MgHgS2 (R-3m) (at 6 GPa) was studied in HSE, where its calculated Eg equals 2.04 eV.